{"formula": "monoclinic Hf₄PdPtNi₂Si₄", "sg": "Pm", "xc": "DFT (PBEsol)", "mh* (harmonic average over directions) [m_0]": 0.710, "Hill-averaged shear modulus GH [GPa]": 76.68, "modulus of elasticity (Hill average) [GPa]": 199.2, "highest zone-center phonon frequency of the computed cell [cm^-1]": 329.9, "mixing enthalpy with respect to R3m Hf₂PtNiSi₂ and R3m Hf₂PdNiSi₂ [meV/atom]": 0.246, "Poisson's ratio from the Hill-averaged bulk and shear moduli": 0.299}
{"formula": "triclinic Hf₂ZrS₅Te", "sg": "P1", "xc": "r2SCAN+D3(BJ)", "mh* (harmonic average over directions) [m_0]": 0.432, "mixing enthalpy with respect to R3 Hf₃S₅Te and R3 Zr₃S₅Te [meV/atom]": 0.343}
{"formula": "monoclinic Cd₂Si₂P₃As", "sg": "C2", "xc": "DFT (PBEsol)", "mh* (harmonic average over directions) [m_0]": 0.223, "Hill-averaged shear modulus GH [GPa]": 38.09, "modulus of elasticity (Hill average) [GPa]": 98.37, "Poisson's ratio from the Hill-averaged bulk and shear moduli": 0.291, "longitudinal sound speed in the polycrystalline material [km s⁻¹]": 5.479, "vt (polycrystal) [km s⁻¹]": 2.973}
{"formula": "monoclinic indium bismuth sulfide (InBiS)", "sg": "C2/m", "case": "isolated sheet, 5-layer stack", "xc": "rVV10", "mh* (harmonic average over directions) [m_0]": 0.151}